Simulation summary

We ran r²SCANh on TlCu3Se2 (C2/m, monoclinic) and found that its calculated direct band gap is 0.99 eV, its calculated band-gap energy (incl. SOC) is 0.68 eV, its density ρ is 7.73 g/cm^3 and its energy above the convex hull of competing phases is -3 meV/atom.
When SmNi2Sb2 (P4/nmm, tetragonal) is calculated with r2SCAN, the density ρ is 8.70 g/cm^3, the energy above the convex hull of competing phases is 27 meV/atom and the total DOS at the Fermi energy is 0.40 per eV per atom.
We ran r2SCAN on Zn2SiTe4 (I-4, tetragonal) and found that its K0 is 37 GPa.
When the (100) surface of Li3Nd2(BO3)3 (P21/c) is calculated with r2SCAN, the surface energy σ is 0.9 J/m^2.
When Cs2SnS3 (C2/m, monoclinic) is calculated with HSE06, the calculated direct band gap is 3.51 eV and the calculated band-gap energy (incl. SOC) is 3.51 eV.
We ran HSE06 on CaAl2Se2S2 (Fddd, orthorhombic) and found that its calculated energy band gap is 4.1 eV.
We ran r2SCAN on CaHoGaO4 (Pnma, orthorhombic) and found that its shear modulus μ is 62 GPa and its Young's modulus (Y) is 161 GPa.
We ran r²SCAN+rVV10 on MgB2C2 (Pnnm) and found that its E_f is -0.2 eV per atom.
We ran r2SCAN on LuNiIr (Imma, orthorhombic) and found that its K0 is 186 GPa.
We ran r2SCAN on Sc4SbS3 (R-3m, rhombohedral) and found that its shear modulus μ is 57 GPa and its Young's modulus (Y) is 142 GPa.
We ran r²SCAN+rVV10 on Sc4HfN4 (R-3m, rhombohedral) and found that its shear modulus μ is 98 GPa and its Young's modulus (Y) is 246 GPa.
We ran r2SCAN on the In8Mo(PF6)7F6(121) surface (P-1, triclinic) and found that its surface energy σ is 0.1 J/m^2.
When Mn3Fe2Si3 (P6_3/mcm, hexagonal) is calculated with r2SCAN, the maximum local magnetic moment is 3.20 μ_B, the magnetisation μ0M is 1.54 T, the absolute spin polarisation at the Fermi level is 21 % and the ferromagnetic stabilization energy relative to the lowest competing magnetic order is 18 meV per magnetic atom.
We ran HSE06 on BaAgP (P6_3/mmc, hexagonal) and found that its calculated direct band gap is 1.10 eV, its density ρ is 5.84 g/cm^3 and its energy above the convex hull of competing phases is -70 meV/atom.
When Ca2MoO5 (P1, triclinic) is calculated with HSE06, the calculated direct band gap is 3.54 eV, the calculated band-gap energy (incl. SOC) is 3.47 eV, the density ρ is 3.69 g/cm^3 and the energy above the convex hull of competing phases is 70 meV/atom.
We ran HSE06 on Y2Ti2O5S2 (I4/mmm) and found that its calculated energy band gap is 2.0 eV. Experiment gives it a band gap of 1.9 eV.
When MnNbSe5 (P2_1/m, monoclinic) is calculated with r2SCAN, the K0 is 23 GPa.
When a Nb dopant on a Bi site in Bi2Te3 (R-3m, rhombohedral) is calculated with the study of a defect in HSE06 (with r²SCAN+rVV10's lattice and size correction), the HSE06 donor charge transition level below the conduction band minimum is 0.40 eV, the defect acceptor ionization energy EA − EV calculated with HSE06 is 0.82 eV and the HSE06 depth of the defect's deepest level from the nearer band edge is 0.40 eV.
When the ScMg2Ag(100) surface (Fm-3m, cubic) is calculated with r2SCAN, the surface energy σ is 0.9 J/m^2.
When Sr8Ga8O19 (Cm, monoclinic) is calculated with G0W0 with the Bethe-Salpeter equation (from r²SCAN), the calculated Eg^opt (G0W0+BSE) is 3.54 eV and the calculated exciton binding energy included in the optical gap is 0.41 eV.
We ran r2SCAN on Ti47MoIn16 (Cm, monoclinic) and found that its density ρ is 5.94 g/cm^3, its energy above the convex hull of competing phases is 13 meV/atom, its cohesive energy is 4.32 eV per atom and its total DOS at the Fermi energy is 0.68 per eV per atom.
When Hf5BN4 (Cmcm) is calculated with r2SCAN, the E_f is -1.7 eV per atom.
When TaNiAs (Pnma, orthorhombic) is calculated with r2SCAN, the E_f is -0.5 eV per atom.
We ran r2SCAN on BeHgGe2P4 (I-4, tetragonal) and found that its density ρ is 5.02 g/cm^3, its energy above the convex hull of competing phases is 39 meV/atom and its cohesive energy is 3.34 eV per atom.